First-principles data

K2MgMnF6 (110) [C2/m], film thickness 9.3 Å by DFT-LDA => electron affinity 1.84 eV
ZrMoN2 (11-20) [P-6m2], film thickness 6.0 Å by DFT (PBEsol) => work function 3.69 eV